Within r²SCAN+rVV10, the reaction Sn(NMe2)4 → Sn(NMe2)3* + NMe2* (dissociative adsorption) on clean ($\bar{1}$11) face of m-ZrO$_{2}$ (in-plane supercell area of 1.33 nm²) is found to have a saddle-point distance R(Sn···O) of the bond formed in the reaction of 2.56 angstrom, a saddle-point distance R(N···Zr) of the bond formed in the reaction of 2.18 angstrom and a saddle-point distance R(Sn···N) of the bond broken in the reaction of 3.07 angstrom.